DFT results

BeZr6Cl12 in R-3, hydrogen at an interstitial site
functional: the study of a defect (r²SCAN+rVV10, against HSE06's band edges)
defect's formation energy in mid-gap, under the growth that favours it: 1.09 eV

K3OCl in Pnma, nitrogen atom occupying an oxygen lattice site
functional: the study of a defect (r²SCAN+rVV10, against HSE06's band edges)
defect's formation energy in mid-gap, under the growth that favours it: 2.63 eV

Rb2Te2S in Cc, hydrogen at an interstitial site
functional: the study of a defect (r²SCAN+rVV10, against HSE06's band edges)
defect's formation energy in mid-gap, under the growth that favours it: 1.05 eV

PbCu2O2 in C2/c, hydrogen at an interstitial site
functional: the study of a defect (r²SCAN, against HSE06's band edges)
defect's formation energy in mid-gap, under the growth that favours it: 1.11 eV

GeSiS3 in P2_1/c, phosphorus atom occupying a sulfur lattice site
functional: the study of a defect (r²SCAN+rVV10, against HSE06's band edges, with one trapped carrier's self-interaction removed)
defect's formation energy in mid-gap, under the growth that favours it: 0.89 eV

Mg2BiI in I-42d, hydrogen at an interstitial site
functional: the study of a defect (r²SCAN, against HSE06's band edges)
defect's formation energy in mid-gap, under the growth that favours it: 1.17 eV
formation energy of interstitial H⁺ at the valence-band top, from H2 gas: 0.42 eV

MgIn2S4 in Fd-3m, hydrogen at an interstitial site
functional: the study of a defect (r²SCAN, against HSE06's band edges)
defect's formation energy in mid-gap, under the growth that favours it: 1.09 eV

HP-Bi2O3, hydrogen at an interstitial site
functional: the study of a defect (r²SCAN, against HSE06's band edges)
defect's formation energy in mid-gap, under the growth that favours it: -0.22 eV

ThSnCl6 in P-6, sulfur atom occupying a chlorine lattice site
functional: the study of a defect (r²SCAN+rVV10, against HSE06's band edges, with one trapped carrier's self-interaction removed)
defect's formation energy in mid-gap, under the growth that favours it: 0.19 eV

CuBeBr3 in C222, selenium atom occupying a bromine lattice site
functional: the study of a defect (r²SCAN+rVV10, against HSE06's band edges)
defect's formation energy in mid-gap, under the growth that favours it: 0.35 eV
peak energy of the acceptor's emission: 2.05 eV
defect's classical barrier to capture: 3.94 eV

In2ThI6 in P2_1/c, hydrogen at an interstitial site
functional: the study of a defect (r²SCAN+rVV10, against HSE06's band edges)
defect's formation energy in mid-gap, under the growth that favours it: 1.40 eV

CdRh2Se4 in Fd-3m, interstitial H
functional: the study of a defect (r²SCAN, against HSE06's band edges)
defect's formation energy in mid-gap, under the growth that favours it: 1.59 eV

Pb3Ta2Nb2O13 in Pmma, potassium atom occupying a lead lattice site
functional: the study of a defect (r²SCAN, against HSE06's band edges)
defect's formation energy in mid-gap, under the growth that favours it: 0.16 eV
peak of the defect's emission: 1.16 eV
defect's classical barrier to capture: 0.30 eV

Ta2NbCl7 in I4/mmm, Cl vacancy
functional: the study of a defect (r²SCAN+rVV10, against HSE06's band edges)
defect's formation energy in mid-gap, under the growth that favours it: 1.93 eV

RbGeBr3 in Pna2_1, selenium atom occupying a bromine lattice site
functional: the study of a defect (r²SCAN+rVV10, against HSE06's band edges)
defect's formation energy in mid-gap, under the growth that favours it: 0.03 eV

Ca3Mg2Sb2Te2 in R-3m, interstitial H
functional: the study of a defect (r²SCAN, against HSE06's band edges)
defect's formation energy in mid-gap, under the growth that favours it: 1.89 eV
formation energy of interstitial H⁺ at the valence-band top: 1.25 eV

RbGaTe2 in I4/mcm, antimony atom occupying a tellurium lattice site
functional: the study of a defect (r²SCAN, against HSE06's band edges)
defect's formation energy in mid-gap, under the growth that favours it: 1.16 eV

Mg2SiS4 in Fd-3m, P on S's site
functional: the study of a defect (r²SCAN, against HSE06's band edges)
defect's formation energy in mid-gap, under the growth that favours it: 1.34 eV

RaAcI5 in P2_1/m, tellurium atom occupying an iodine lattice site
functional: the study of a defect (r²SCAN+rVV10, against HSE06's band edges)
defect's formation energy in mid-gap, under the growth that favours it: 0.48 eV

Na2BeH4 in P2_1/m, interstitial hydrogen
functional: the study of a defect (r²SCAN+rVV10, against HSE06's band edges)
defect's formation energy in mid-gap, under the growth that favours it: 1.11 eV

RbScS2 in R-3m, P on S's site
functional: the study of a defect (r²SCAN+rVV10, against HSE06's band edges, with one trapped carrier's self-interaction removed)
defect's formation energy in mid-gap, under the growth that favours it: 1.28 eV
peak energy of the emission: 1.21 eV
defect's classical barrier to capture: 0.75 eV

BPSe2S2 in P-4, beryllium atom occupying a boron lattice site
functional: the study of a defect (r²SCAN+rVV10, against HSE06's band edges)
defect's formation energy in mid-gap, under the growth that favours it: 0.27 eV

CuAlTe2 in Pmc2_1, hydrogen at an interstitial site
functional: the study of a defect (r²SCAN, against HSE06's band edges)
defect's formation energy in mid-gap, under the growth that favours it: 1.36 eV

defect chalcopyrite CdAl2S4, phosphorus atom occupying a sulfur lattice site
functional: the study of a defect (r²SCAN, against HSE06's band edges)
defect's formation energy in mid-gap, under the growth that favours it: 1.39 eV

pre-perovskite PbTiO3 in I4/m, Tl on Pb's site
functional: the study of a defect (r²SCAN, against HSE06's band edges)
defect's formation energy in mid-gap, under the growth that favours it: 0.29 eV
peak of the defect's emission: 0.99 eV
defect's classical barrier to capture: 0.20 eV

Ca2BiF in P2_1/c, hydrogen at an interstitial site
functional: the study of a defect (r²SCAN+rVV10, against HSE06's band edges)
defect's formation energy in mid-gap, under the growth that favours it: 1.02 eV
formation energy of interstitial H⁺ at the valence-band top: 0.92 eV